r2SCAN predicts that RuSi [Pm-3m] (in tension along [111], other stresses relaxed) has a bond distance r_Ru–Si (bond with the largest elongation, ε_tensile = 0%) of 2.523 Å, a bond distance r_Ru–Si (bond with the largest elongation, ε_tensile = 1%) of 2.548 Å, a bond distance r_Ru–Si (bond with the largest elongation, ε_tensile = 2.5%) of 2.586 Å, a bond distance r_Ru–Si (bond with the largest elongation, ε_tensile = 5%) of 2.649 Å and a bond distance r_Ru–Si (bond with the largest elongation, ε_tensile = 7.5%) of 2.712 Å.